With DFT (r2SCAN), we obtain for TiSiC2 (P-4m2) (remark: without LO-TO splitting) a highest-frequency Γ mode without LO–TO splitting of 825 cm-1.
Calculations on Cu3Ni (Fm-3m) with MS2 (remark: doubtful: it includes the strain energy of another functional's geometry) yield a formation enthalpy of 0.08 eV/atom.
With DFT (r2SCAN), we obtain for KAuO2 (Cmcm) (under biaxial strain of +0.75% in the (001) plane) a lowest Γ-point phonon frequency excluding acoustic modes (imaginary reported as negative) of 84.72 cm-1, an average ε_∞ of 3.451 and a directionally averaged long-wavelength refractive index of 1.858.
Calculations on La2IrAg (R3m) with DFT (r2SCAN) yield a volume per atom of 29.1 Å^3/atom.
Calculations on HgScAu2Si2 (P-6m2) (+4.5% biaxial strain in the (0001) plane) with DFT (LDA) yield a volume per atom of 18.1 Å^3/atom.
Calculations on HfSnO4 (Cmmm) (P = 7.5 GPa) with DFT-PBEsol yield a calculated VBM–CBM gap of 2.56 eV.
With HSE03, we obtain for Nb2Ta2CN2 (Imm2) a volume per atom of 11.9 Å^3/atom.
With DFT (r2SCAN), we obtain for ordered Nb0.5Ta0.5Mo2 (P3m1) a resistivity ρ at 300 K of 5.1 μΩ·cm.
Calculations on MgPtPd2 (P4/mmm) (under biaxial strain of -2% in the (001) plane) with DFT-PBEsol yield a density of states N(E) averaged over approximately E_F ± 0.2 eV of 0.983 states/eV per atom, an avg. Fermi velocity v_F of 3.847 10⁵ m/s and an average in-plane normal stress (+ tensile, − compressive) of -3.430 GPa.
Calculations on AgAl3 (C2/c) with hybrid DFT (HSE06) yield a volume per atom of 16.7 Å^3/atom.
Calculations on LiBaAs (P-6m2) with DFT (r2SCAN) yield a calculated E_g (direct) of 0.934 eV.
Calculations on Pd2P (Fm-3m) with DFT (r2SCAN) yield a crystallographic density D_x of 8.775 g cm⁻³, an avg. NN distance r_NN of 2.465 Å, an a of 5.693 Å and a mean Pd-site bond distance (CN = 4) of 2.465 Å.
Calculations on Cd2BeSeTe2 (P3m1) with DFT (r2SCAN) (remark: doubtful) yield a κ_L,c(300 K) of 3.784 W m⁻¹ K⁻¹.
With DFT (r2SCAN), we obtain for LiSbTe2 (R-3m) a volume per atom of 28.7 Å^3/atom.
Calculations on FrCdCl3 (Pm-3m) (shear strain of +0.75% between the [110] and [001] directions) with SG4 yield an E(ε) − E(0) of 0.063 meV per atom and a shear component of the stress tensor of 0.105 GPa.
Calculations on HfNbCN (P-6m2) with DFT (r2SCAN) yield a density of states N(E) averaged over approximately E_F ± 0.2 eV of 0.153 states/eV per atom.
Calculations on TiP-type ZrAs (P63/mmc) (P = 2.5 GPa) with optPBE-vdW yield a density of states N(E) averaged over approximately E_F ± 0.2 eV of 0.332 states/eV per atom.
With DFT (LDA), we obtain for V5Ge (Cmmm) a density of states N(E) averaged over approximately E_F ± 0.2 eV of 0.966 states/eV per atom.
With hybrid DFT (HSE06), we obtain for La2Cu (I4/mcm) a single-crystal elastic constant C33 of 31.34 GPa, a single-crystal elastic constant C44 of 3.60 GPa, a Hill-averaged Poisson ratio of 0.428, a longitudinal sound velocity v_l (polycrystalline) of 2.549 km s⁻¹, a speed of sound (shear waves, polycrystal) of 0.905 km s⁻¹ and an elastic Debye temperature θ_D of 99.06 K.
With DFT (r2SCAN), we obtain for Rb2NaAuO (P4/mmm) a formation enthalpy of -0.83 eV/atom.
With HLE17, we obtain for YCs2BiSeS3 (Pm) an electron band mass of 0.51 mₑ.
Calculations on BaIn2P2 (P63/mmc) with DFT (LDA) yield a formation enthalpy of -0.65 eV/atom.
With HSE12, we obtain for ordered Sn0.125Ge0.625Si0.25 (R3m) a volume per atom of 23.4 Å^3/atom.
With GW (G0W0 from HSE06), we obtain for Pb3Sc4O9 (R-3) a calculated VBM–CBM gap of 3.36 eV.